Calculated properties

## clean (110) surface of NiAl, surface Ni atom (bonded to 6 Al and 4 Ni, and to C of the adsorbate; level with the adsorbate-free surface's top heavy atom; one of 2 alike) beside intact adsorbed W(CO)6, adsorbed at an areal density of 1.08/nm²
RPBE ΔSCF on r²SCAN+rVV10 geometries results
remark: its lab check passed, but had no case like this; at best metastable, as a reacted form is lower
core-level Ni 2p3/2 binding energy (from the Fermi level, calibrated to one measured line): 853.54 eV
core-level Ni 2p3/2 binding-energy shift (relative to the substrate's own line): 0.67 eV

## clean NiSi(010) slab (Miller indices referred to the Pnma cell with b shortest), surface Ni atom (bonded to H and 4 Si, and to Si of the adsorbate; 0.3 Å above the adsorbate-free surface's top heavy atom) beside intact adsorbed SiH(NMe2)3, adsorbed at an areal density of 0.89/nm²
PBEsol ΔSCF on r²SCAN+rVV10 geometries results
remark: its lab check passed, but had no case like this; the thin slab distorts; the surface is metastable, as it has a lower form; its calibration, in a metal, may not carry over; at best metastable, as a reacted form is lower
core-level Ni 2p3/2 binding energy (from the Fermi level, calibrated to one measured line): 853.71 eV